Calculated properties

## AuAlSeTe (R3m, #160)
SevenNet-0 (machine-learned potential) results
minimum optical phonon frequency ω_min at the Γ point (imaginary modes negative): 35.03 cm⁻¹

## Pb2MgSSe2 (Immm, #71)
MACE-MPA-0 (machine-learned potential) results
minimum optical phonon frequency ω_min at the Γ point (imaginary modes negative): -149.4 cm⁻¹